Simulation summary

DLPNO-CCSD(T)/CBS//B3LYP-D4 plus ωB97M-V/SMD solvation predicts that the aqueous cleavage of the B-O bond of [B(OH)F2-OSiH3]⁻ (a cluster model of borosilicate glass) by acid hydrolysis with H3O⁺ (dissociative mechanism, 3 additional explicit waters, etchant concentration 1 mol/L) (remark: this method missed its lab check; the change with temperature is unreliable; rough, as its top isn't a saddle) has a decadic logarithm of the Eyring–Polanyi rate per bond in s⁻¹ at 80 °C with etchant at 1 mol dm⁻³ of 3.9 and a decadic logarithm of the Eyring–Polanyi rate per bond in s⁻¹ at 160 °C with etchant at 1 mol dm⁻³ of 3.9. r2SCAN+rVV10//rev-vdW-DF2 predicts that the reaction Cu(acac)2* → Cu(CH3C(O)CHC(CH2)O)(acac)* + H* on Al-terminated θ-CuAl2(001) precovered with 15.9 Al per nm² (1.83 nm² cell, acac: acetylacetonate) (remark: the same calculation in rev-vdW-DF2 missed its lab check on clean surfaces' barriers; a bond is so stretched that an adsorbate may be little more than its pieces; an adsorbed state may be short-lived; it may split as it lands) has a forward activation barrier from the adsorbed reactant of 1.28 eV. PBE0-D3(BJ)//ωB97X-D3(BJ) predicts that the gas-phase ion-pair formation e⁻ + MoCl3(PMe3) → MoCl3⁻ + PMe3⁺ + e⁻ (remark: not checked against measurements; a ground state's spin is unsure) has a thermodynamic threshold (T = 0 K) of 6.74 eV. ωB97M-V//r2SCAN+rVV10 predicts that the reaction Si* + F* + Si(CH3)3(OCH3)(g) → Si(OCH3)* + SiF(CH3)3(g) at a top Si atom (originally bonded to 3 O and 1 F) on amorphous SiO2 with 4.1 F per nm² (1.45 nm² cell) (remark: not checked against measurements; one patch of a glass that a learned potential made) has a reaction energy of ligand uptake of -0.24 eV. r2SCAN on HSE06 geometries gives Cr on Hf's site in monoclinic HfO2 in P21/c (charge -1, spin 3/2, about C1 symmetry, nucleus: Hf with 7 O at 2.04 to 2.27 Å, 3.29 Å from the atom with the most spin) an integrated spin magnetization in the atom's Voronoi volume of 0.005 electrons. GGA-PBEsol predicts that rutile TiO2 ((101) film at +1% biaxial strain, space group P1, the ideal rutile cell's axes, single domain at 0 K and fixed strain) (remark: the same calculation in r2SCAN+rVV10 missed its lab check; its symmetry isn't settled; r2SCAN+rVV10 missed a lab check of how strain shifts anatase's soft mode; undoped rutile TiO2 comes out much too soft) has an out-of-plane ΔP at 1 MV/cm (softer polarity) of 35.70 μC/cm2 and a stored energy density at an out-of-plane field of 1 MV/cm in the softer direction of 11.91 J/cm³. HSE06 on r2SCAN geometries gives a Ga atom (bonded to 4 O at 1.82 to 1.90 Å) (the higher in coupling of 2 such) in a-InGaO (In:Ga = 1:2) (undefected host, quenched structure no. 2) (remark: such values missed their lab check; a learned potential made the glass) a ⁷¹Ga QCC (C_Q) of -13.3 MHz. LC-ωPBE-D3(BJ)/SMD//B3LYP-D4 predicts that Si(CH₃)₃–NHSiH₃ + H₃O⁺(aq) (Si–N acid hydrolysis, SiCN cluster model) (3 additional explicit water molecules, 1 M etchant, associative mechanism) (remark: this method missed its lab check; the change with temperature is unreliable; ωB97M-V's Si-N barriers are far below those from measured etch rates) has a decadic logarithm of the Eyring–Polanyi rate per bond in s⁻¹ at 80 °C with etchant at 1 mol dm⁻³ of 5.9 and a decadic logarithm of the Eyring–Polanyi rate per bond in s⁻¹ at 160 °C with etchant at 1 mol dm⁻³ of 5.6. PBEsol ΔSCF on r2SCAN+rVV10 geometries predicts that a C atom (bonded to 3 H and C; one of 2 alike) of intact adsorbed acetone on 0.25 ML O(hcp)/Ru(0001)-(2×2) (adsorption density 0.99 nm⁻²) has a C 1s core-level binding energy (CLBE, Fermi-level reference, aligned to one measured peak) of 284.87 eV. rev-vdW-DF2 predicts that Ti(N(CH3)2)Cl2 adsorbed on Si/Ti-terminated C54-TiSi2(131) (axes a < b < c) has a nearest surface Si distance from adsorbate Ti of 2.57 Å, a d_min(Ti_ads-Ti_surf) of 3.01 Å, a nearest surface Ti distance from adsorbate N of 2.09 Å, a nearest surface Ti distance from adsorbate C of 2.57 Å, a nearest surface Ti distance from adsorbate Cl of 2.38 Å and an adsorbate Ti–N bond length of 2.06 Å. PBEsol ΔSCF on r2SCAN+rVV10 geometries gives a surface N atom (bonded to H and Si, and to Sn of the adsorbate; accepting an H bond from N, donating an H bond to N; level with the adsorbate-free surface's top heavy atom) beside the adsorbed product of the step N-H* + Sn(NMe2)4 → N-Sn(NMe2)3* + HNMe2 on β-Si₃N₄(0001) surface with 6.0 NH₂ and 6.0 NH groups per nm² (adsorption density 0.67 nm⁻²) (remark: its lab check passed, but had no case like this; the product may have lower forms) a N 1s BE (vs. E_vac of the adsorbate-free surface, one-point calibration to experiment) of 401.27 eV and a N 1s binding energy shift relative to the substrate peak of 0.72 eV. r2SCAN+rVV10 gives the etch step HCl(g) → Cl (on 1 In) + H (on 1 O) (HCl splitting its H-Cl bond, starting over In and O) on hydroxylated bixbyite In2O3(111), with 3.4 bridging OH per nm² (1.78 nm² cell) (remark: not checked against measurements; no saddle was found) an activation energy E_a referenced to the path's starting point of 0.00 eV. LDA predicts that monoclinic P21/c Hf₀.₅Zr₀.₅O₂ with 6.25% cation-site Eu doping and 1.56% of O sites vacant for charge compensation (stress-free, Hf₁₅Zr₁₅Eu₂O₆₃ SQS supercell, one configuration) (remark: not checked against measurements) has a one third of the trace of the optical dielectric tensor of 5.07. r²SCAN predicts that V_O near the Al₂O₃/Al₀.₂₅Ga₀.₇₅N(0001) interface (0.8 Å into the amorphous Al2O3 from interface 1, the Ga face, (0001), of Al0.25Ga0.75N against Al2O3, total charge 0, reaction: the O vacancy + H2 → 2 H on its cations) (remark: one path at one site in one model; an end point may not be fully relaxed; the path dips below its end; the products have a lower arrangement; not checked against measurements) has a ΔE = E_final − E_initial of -0.30 eV. r²SCAN predicts that an In atom (bonded to 6 O; to 5 O without the defect; 2.50 Å from the defect) at interstitial H (charge -1; as a hydroxyl; nearest metals In at 2.5 Å, Ga at 2.5 Å, Ga at 2.6 Å, Zn at 2.6 Å and In at 3.1 Å) in low-density amorphous InGaZnO₄ (5.53 g/cm³) (remark: not checked against measurements; a learned potential made the glass; metals trap two of the electrons, and in HSE06 such forms are almost never as stable as charge +1; includes a lasting rearrangement of the glass; without the cell's charged background, about 0.2 eV higher per unit of positive charge; with the core hole its sign may differ) has an initial-state In 1s binding energy relative to the average for indium in the defect-free film of 0.09 eV and a change in the atom's initial-state In 1s binding energy on introducing the defect of 0.00 eV. r2SCAN+rVV10//rev-vdW-DF2 predicts that MoO(OH)* dissociation to MoO₂* and H* on the Mo/N termination of β-Mo₂N(001) (remark: the same calculation in rev-vdW-DF2 missed its lab check) has a forward activation barrier from the adsorbed reactant of 1.01 eV.